- AuIrV₃Nb₃ [#146]: SOGGA formation enthalpy -0.3 eV atom⁻¹
- Ga₂Pb₇ [#162]: optB86b-vdW formation enthalpy 0.0 eV atom⁻¹
- Ni₂PtPdCs₄H₁₂ [#12]: r2SCAN meta-GGA formation enthalpy -0.3 eV atom⁻¹
- HfZr2TiN4 [C2/m]: SOGGA (remark: doubtful: it includes the strain energy of another functional's geometry) formation enthalpy -1.9 eV atom⁻¹
- Pt4Ag2Se3S3 [P3m1]: PET-OMat-S+D3(BJ) (machine-learned potential) formation enthalpy -0.3 eV atom⁻¹
- CsCaI₃ (cesium calcium iodide) [#167]: r2SCAN meta-GGA formation enthalpy -2.0 eV atom⁻¹
- RuMoV [#129]: HSE06 hybrid DFT (remark: doubtful: it includes the strain energy of another functional's geometry) formation enthalpy -0.2 eV atom⁻¹
- ordered Hf₀.₅Zr₂.₅C₂ [#12]: vdW-DF3-opt2 (remark: doubtful: it includes the strain energy of another functional's geometry) formation enthalpy -0.8 eV atom⁻¹
- ScSeS [P-1]: SOGGA (remark: doubtful: it includes the strain energy of another functional's geometry) formation enthalpy -1.5 eV atom⁻¹
- MoCr₅Ge₂ [#115]: DFT (PBEsol) formation enthalpy -0.1 eV atom⁻¹
- Bi₂Si₃O₉ [#176]: DFT (PBEsol) formation enthalpy -2.3 eV atom⁻¹
- AgLiTl₂IBrCl₂ [#25]: MACE-MPA-0 (machine-learned potential) formation enthalpy -1.0 eV atom⁻¹
- FeMnLaSi₂ [#119]: DFT (PBEsol) formation enthalpy -0.6 eV atom⁻¹
- Ti₂Hf₃C₂N₃ [#44]: PET-OMat-S (machine-learned potential) formation enthalpy -1.5 eV atom⁻¹
- ScRbCs₂F₆ [#225]: HSE06 hybrid DFT formation enthalpy -3.4 eV atom⁻¹
- Zr3Ni4Si2Ge2 [Cm]: r2SCAN meta-GGA formation enthalpy -0.8 eV atom⁻¹